First-principles data

* HfSiC2 [P3m1, trigonal]: HSE06@PBE computed smallest valence-to-conduction band gap at the same k-point 1.668 eV
* Mo3WS3Te5 [Cm, monoclinic], +3.6% shear strain between [010] and [001]: HSEsol computed smallest valence-to-conduction band gap at the same k-point 1.159 eV
* NaLiSbNbS6 [R3, rhombohedral], +4.5% uniaxial strain along [0001]: HSE06@PBE computed smallest valence-to-conduction band gap at the same k-point 1.340 eV
* Al7InP5As3 [Cm, monoclinic]: HSE06@PBE computed smallest valence-to-conduction band gap at the same k-point 2.342 eV
* arsenic(III) iodide [P63, hexagonal]: rSCAN computed smallest valence-to-conduction band gap at the same k-point 2.233 eV
* tin(II) selenide, sheet, -1% biaxial strain in its plane: HSE03 (remark: doubtful: the k-points may have missed a band edge, or a crossing of bands) computed smallest valence-to-conduction band gap at the same k-point 1.020 eV
* GeSnO4 [Pmn21]: GW (G₀W₀@PBE) computed smallest valence-to-conduction band gap at the same k-point 2.625 eV
* CdSeMoO6, sheet, +0.5% biaxial strain in its plane: revTPSS computed smallest valence-to-conduction band gap at the same k-point 3.615 eV
* 3C-silicon carbide [F-43m, cubic]: HSE06@PBE computed smallest valence-to-conduction band gap at the same k-point 5.766 eV; vs measured: smallest direct gap 6.0 eV (3C, 298 K)
* fluorite-type mercury(II) fluoride, at 2.5 GPa: PBE0@PBE computed smallest valence-to-conduction band gap at the same k-point 3.731 eV
* zinc-blende Si0.5Ge0.5: GW (G₀W₀@PBE) computed smallest valence-to-conduction band gap at the same k-point 2.568 eV
* W2TeO9 [Cmmm, orthorhombic], -2.4% uniaxial strain along [001]: DFT (PBEsol) computed smallest valence-to-conduction band gap at the same k-point 1.333 eV